near-interface O vacancy complexed with 2 F atoms at HfO2/Ge(001), 0.4 Å into the amorphous HfO2 from interface 1, the upper (001) face of Ge against HfO2
functional: DFT-HSE06
remark: one site in one model; includes a wider rearrangement of the stack; not checked against measurements
passivation reaction energy (negative if exothermic) exchanging atoms with F2 molecules (Fermi level at mid-gap of Ge): -8.61 eV
passivation reaction energy (negative if exothermic) from 2 HF, releasing H2 (Fermi level at mid-gap of Ge): -2.80 eV

regular Si-Si bond with added 2 F near the interface of SiO2 on relaxed Si0.25Ge0.75(001), 0.7 Å into the Si0.25Ge0.75 from interface 2
functional: HISS
remark: one site in one model; not checked against measurements
passivation reaction energy (negative if exothermic) exchanging atoms with F2 molecules (Fermi level at mid-gap of Si0.25Ge0.75): -8.18 eV
passivation reaction energy (negative if exothermic) from 2 HF, releasing H2 (Fermi level at mid-gap of Si0.25Ge0.75): -2.10 eV